Calculated properties

unsupported 8-cation-layer HfO2 (112) slab cleaved from the tetragonal P42/nmc phase, planes indexed using lattice constants 3.6, 3.6, 5.2 Å, after adsorption of 3 HF on each face of the 36 Å² cell | r²SCAN+rVV10 (remark: not checked against measurements; it may have no barrier to the lower form; only metastable) | surface stress along the 5.04 Å cell edge (tensile positive) -0.93 N/m | surface stress perpendicular to the 5.04 Å cell edge (tensile positive) 0.56 N/m | absolute value of the shear surface stress τxy with x parallel to the 5.04 Å lattice vector 0.03 N/m